compound & space group & case & theory & result \\
\hline
CuAl$_2$ & P$\bar{3}$m1 & - & DFT-PBE & density of states within about 0.2 eV of the Fermi energy 0.233 states/eV per atom; mean Fermi speed 10.54 10⁵ m/s \\
PbSn$_2$Si$_5$ & Pm & +2.4% biaxial strain in the (001) plane & DFT-PBE & density of states within about 0.2 eV of the Fermi energy 0.043 states/eV per atom; total energy per atom referenced to zero strain 11.65 meV per atom; half-trace of the in-plane stress tensor (compression negative) 2.832 GPa \\